Computed values

Crystal  Symmetry  System  Functional  Remark  Polycrystalline shear wave velocity [km/s]  Debye temperature ΘD from the average sound velocity [K]
rock-salt MgSe  Fm-3m  -  DFT (r2SCAN)  -  3.342  402.8
Cd3Hg3Se2Te4  C222  -  Stillinger-Weber (force field)  -  1.643  172.9
CsRbTlInO4  P2/m  -  MACE-MPA-0 (machine-learned potential)  -  2.095  268.3
Fr2CuAgTiS4  C222  -  DFT-PBEsol  -  1.895  211.3
Mg2HfS3O  Cm  -  hybrid DFT (HSE06)  -  2.547  303.9
CdZn4Se4Te  Cm  -  DFT-PBEsol  -  2.100  241.0
Pt3Ni2In  P4/mmm  -  DFT (r2SCAN)  -  1.719  237.5
CsKPdI3Cl  Pm  -  DFT-PBEsol  -  1.125  108.3
Sr2YAgSe4  P2/m  -  DFT-PBEsol  -  2.153  241.1
ScHf2N  Cmmm  -  hybrid DFT (HSE06)  -  2.400  305.5
MgZn3Te3Se  Amm2  -  DFT-PBEsol  -  1.953  215.1
In2Al5N4As3  Cm  -  DFT-PBEsol  -  3.186  421.1
KNa2POS3  Cm  -  DFT-PBEsol  -  2.307  274.9
Cu2ZnSiO4  C2/m  -  hybrid DFT (HSE06)  -  3.303  504.9
GaAl3P3As  Pmm2  -  DFT (r2SCAN)  -  4.044  484.6
Na2AgAuF4  Pm  -  DFT (r2SCAN)  -  1.739  243.6
Ag2TiS3  Cmc21  -  DFT (r2SCAN)  -  1.536  183.1
MgPb2SnSe3S  Pm  -  DFT-PBEsol  -  2.002  226.0
Mg4STe2Se  Pm  -  SevenNet-l3i5 (machine-learned potential)  -  2.288  246.6
LaAgTe2  P2_12_12_1  -  DFT-PBEsol  -  1.624  171.8
RbKSb2S4  C2  -  DFT-PBEsol  -  1.546  164.5
Cs2Ag2HfSe2S2  C2  -  MACE-MPA-0 (machine-learned potential)  -  1.543  160.9
BiSbO3  Pna2_1  -  MACE-MPA-0 (machine-learned potential)  -  1.638  198.3
gamma-MgH2  Pbcn  started as Pbcn  DFT (r2SCAN)  -  4.992  767.6
MnPd5  P-62m  -  DFT-PBEsol  not the ground state  2.162  297.7
Ca2Zn3CdGa2Al2  C2  -  PET-OMat-S (machine-learned potential)  -  2.427  294.2
Sr2MnO2Cl2  I4/mmm  -  DFT-PBEsol  -  2.724  346.3
NiGa2Se4  P-42m  -  DFT-PBEsol  -  1.932  228.0
ordered YSb0.75As0.25  Pm-3m  -  PET-OMAD-S (machine-learned potential)  -  2.473  270.9
Sc2YGaN4  C2/m  -  HISS  -  4.808  701.8
InBi3Sb4O12  P1  -  SevenNet-l3i5 (machine-learned potential)  doubtful: it relaxed to a cell whose proportions differ from the given one's by over 8%  1.515  183.2
CsRb3K2Tl2Te4  Pm  -  DFT-PBEsol  -  0.971  91.29